Computed values

[r2SCAN] amorphous In-Ga-Zn oxide (In:Ga:Zn = 3:2:1), O atom (bonded to 3 Ga at 1.83 to 1.88 Å), defect-free, quenched sample 8 (remark: such values missed their lab check; a learned potential made the glass): ¹⁷O C_Q = 5.71 MHz, quadrupole asymmetry parameter η = 0.24
[HSE06 on r²SCAN geometries] amorphous multicomponent oxide with In, Ga and Zn cations in a mole ratio of 1:3:2, O atom (bonded to 2 Ga and 1 Zn; 2.73 Å from the defect) at interstitial H (charge +1; as a hydroxyl; nearest metals Zn at 2.5 Å, Zn at 2.5 Å, In at 2.6 Å, In at 2.7 Å and In at 2.8 Å) (remark: such values missed their lab check; a learned potential made the glass): ¹⁷O C_Q = 5.56 MHz
[LAK on r²SCAN geometries] amorphous In-Ga-O with In:Ga = 2:1, O atom (bonded to 1 In and 2 Ga; 3.32 Å from the defect) at interstitial H (charge -1; as H on metal; nearest metals Ga at 1.6 Å, In at 2.5 Å, In at 2.8 Å, In at 3.0 Å and Ga at 3.2 Å) (remark: such values missed their lab check; a learned potential made the glass; usually not the lowest form at this charge): ¹⁷O C_Q = 4.82 MHz
[LAK on r²SCAN geometries] amorphous In-Ga-O with In:Ga = 1:2, O atom (bonded to 1 In and 2 Ga; to 1 In and 3 Ga without the defect; 3.22 Å from the defect) at an O vacancy (charge 0; the missing O was bonded to 2 In and 1 Ga; nearest metals In at 1.6 Å, Ga at 1.8 Å, In at 2.7 Å, Ga at 3.0 Å and Ga at 3.3 Å) (remark: such values missed their lab check; a learned potential made the glass): ¹⁷O C_Q = -2.48 MHz
[LAK on r²SCAN geometries] amorphous form of InGaZnO4, O atom (bonded to 2 In and 1 Zn; 3.52 Å from the defect) at an O vacancy with one H 3.5 Å away (charge -1; as H on metal; the missing O was bonded to 3 In and 1 Zn; the metals nearest to the vacant site are Zn at 1.5 Å, Zn at 1.7 Å, Zn at 1.8 Å, Zn at 2.4 Å and Zn at 3.2 Å) (remark: such values missed their lab check; a learned potential made the glass; metals trap two of the electrons, and in HSE06 such forms are almost never as stable as charge +1; includes a lasting rearrangement of the glass): ¹⁷O C_Q = 4.39 MHz
[r2SCAN] amorphous In-Ga-O with In:Ga = 3:1, O atom (bonded to 2 In and 1 Ga at 1.86 to 2.18 Å), quenched structure 8, no defects (remark: such values missed their lab check; a learned potential made the glass): ¹⁷O C_Q = 4.02 MHz, quadrupole asymmetry parameter η = 0.24
[LAK on r²SCAN geometries] amorphous Ga-Zn-O with Ga:Zn = 2:1, O atom (of a hydroxyl; neighbours Ga at 1.93 Å (which has 5 O), Zn at 2.08 Å (5 O), Zn at 2.16 Å (5 O); H at 0.973 Å; 0.97 Å from the defect) at interstitial H (charge +1; as a hydroxyl; nearest metals Zn at 2.4 Å, Ga at 2.4 Å, Ga at 2.5 Å, Zn at 2.6 Å and Ga at 2.7 Å) (remark: such values missed their lab check; a learned potential made the glass): ¹⁷O C_Q = -5.54 MHz, quadrupole asymmetry parameter η = 0.76
[HSE06 on r²SCAN geometries] amorphous Ga-Zn-O with Ga:Zn = 1:1, O atom (bonded to 3 Ga; 1.87 Å from the defect) at interstitial H (charge -1; as a hydroxyl; nearest metals Zn at 2.2 Å, Zn at 2.5 Å, Ga at 2.7 Å, Ga at 2.8 Å and Ga at 3.0 Å) (remark: such values missed their lab check; a learned potential made the glass; metals trap two of the electrons; the sign means little, as η is near 1): ¹⁷O C_Q = -4.68 MHz